Simulation summary

We ran MACE-MPA-0 (machine-learned potential) on RuYNaH6 in #216 and found that its aggregate compressional wave velocity V_P is 5.959 km s⁻¹, its v_t (polycrystal) is 3.486 km s⁻¹ and its θ_D from elastic constants is 541.6 K.